Simulation summary

crystal & space group & system & method & remark & result \\
\hline
Sc6YSe7S & P-4m2 & middle one of the dopant pairs & HSE06 hybrid DFT & - & average DOS within approximately ±0.4 eV of the Fermi level 0.399 states/eV per atom \\
Pd2Ni & I4/mmm & (100) surface, 5.4 Å film & HSE06 hybrid DFT & doubtful: it includes the strain energy of another functional's geometry & specific surface energy 1.5 J/m2 \\